Crystal & System & Method & Remark & Adsorption energy before reaction, E(adsorbed) − E(separated) [eV] & E(separated products) − E(separated reactants) [eV] & Reaction energy from separated reactants to adsorbed products, before desorption [eV] & E$_{des}$ of the gaseous product [eV] \\
\hline
hydroxylated anatase TiO$_2$(001) (4.7 terminal OH nm⁻²) & reaction OH* + MeOH → OMe* + H2O (surface group's replacement), 1.28 nm² slab cell & rev-vdW-DF2//r2SCAN+rVV10 & not checked against measurements & -0.79 & -0.22 & -0.43 & 0.21 \\